{"compound": "β-Ga2O3", "space_group": "C2/m", "system": "interstitial N, neutral, 1 unpaired electron, 1e20 defects/cm³", "method": "PBEsol (partly with r2SCAN force constants) + T-matrix and Boltzmann transport", "remark": "the same calculation in r2SCAN missed its lab check; leaves out scattering by the defect's spin or reorientation; the longest shear waves are probably too slow", "average phonon-defect scattering rate at 1 THz [ns⁻¹]": 0.29}
{"compound": "zinc-blende GeSi", "system": "rhodium substituting for germanium (RhGe), ordered model, neutral, 1 unpaired electron, 1e20 defects/cm³", "method": "PBEsol (partly with r2SCAN force constants) + T-matrix and Boltzmann transport", "remark": "the same calculation in r2SCAN missed its lab check; leaves out scattering by the defect's spin or reorientation; rough, as its electronic state depends on the k-points; the real, disordered material conducts heat much less well", "average phonon-defect scattering rate at 0.5 THz [ns⁻¹]": 0.24, "average phonon-defect scattering rate at 1 THz [ns⁻¹]": 7.8, "average phonon-defect scattering rate at 1.5 THz [ns⁻¹]": 290, "average phonon-defect scattering rate at 2 THz [ns⁻¹]": 66, "average phonon-defect scattering rate at 3 THz [ns⁻¹]": 74, "average phonon-defect scattering rate at 4 THz [ns⁻¹]": 69}
{"compound": "AlN", "system": "platinum substituting for aluminum (PtAl), charge +1, 2 unpaired electrons, no free-carrier scattering, 1e20 defects/cm³", "method": "r2SCAN + T-matrix and Boltzmann transport", "remark": "this method missed its lab check on dopants that give free carriers; the defect's scattering is probably a little low; leaves out scattering by the defect's spin or reorientation", "average phonon-defect scattering rate at 2 THz [ns⁻¹]": 110, "average phonon-defect scattering rate at 3 THz [ns⁻¹]": 100, "average phonon-defect scattering rate at 4 THz [ns⁻¹]": 48, "average phonon-defect scattering rate at 6 THz [ns⁻¹]": 71, "average phonon-defect scattering rate at 8 THz [ns⁻¹]": 100, "average phonon-defect scattering rate at 12 THz [ns⁻¹]": 120}
{"compound": "4H-SiC", "space_group": "P63mc", "system": "interstitial N, 4H polytype, charge -1, no free-carrier scattering, 1e20 defects/cm³", "method": "r2SCAN + T-matrix and Boltzmann transport", "remark": "this method missed its lab check on dopants that give free carriers; the defect's scattering is probably a little low", "average phonon-defect scattering rate at 2 THz [ns⁻¹]": 0.53, "average phonon-defect scattering rate at 3 THz [ns⁻¹]": 4.1, "average phonon-defect scattering rate at 4 THz [ns⁻¹]": 37, "average phonon-defect scattering rate at 6 THz [ns⁻¹]": 67, "average phonon-defect scattering rate at 8 THz [ns⁻¹]": 110, "average phonon-defect scattering rate at 12 THz [ns⁻¹]": 93}
{"compound": "InN", "system": "tungsten substituting for indium (WIn), charge +3, no free-carrier scattering, 1e20 defects/cm³", "method": "r2SCAN + T-matrix and Boltzmann transport", "remark": "this method missed its lab check on dopants that give free carriers; the defect's scattering is probably a little low", "average phonon-defect scattering rate at 0.5 THz [ns⁻¹]": 0.027, "average phonon-defect scattering rate at 1 THz [ns⁻¹]": 0.48, "average phonon-defect scattering rate at 1.5 THz [ns⁻¹]": 2.9, "average phonon-defect scattering rate at 2 THz [ns⁻¹]": 11, "average phonon-defect scattering rate at 3 THz [ns⁻¹]": 59, "average phonon-defect scattering rate at 4 THz [ns⁻¹]": 65}
{"compound": "ZnSe", "system": "nitrogen substituting for selenium (NSe), charge -1, no free-carrier scattering, 1e20 defects/cm³", "method": "PBEsol (partly with r2SCAN force constants) + T-matrix and Boltzmann transport", "remark": "the same calculation in r2SCAN missed its lab check on dopants that give free carriers; the defect's scattering is probably a little low", "average phonon-defect scattering rate at 0.5 THz [ns⁻¹]": 0.040, "average phonon-defect scattering rate at 1 THz [ns⁻¹]": 0.95, "average phonon-defect scattering rate at 1.5 THz [ns⁻¹]": 8.1, "average phonon-defect scattering rate at 2 THz [ns⁻¹]": 45, "average phonon-defect scattering rate at 3 THz [ns⁻¹]": 140}